InAl5P6 (P3m1)
functional: PBEsol
volume: 21.2 Å³ per atom

Al5As4Sb (Imm2)
functional: PET-OMAD-S (machine-learned potential)
bulk modulus: 63 GPa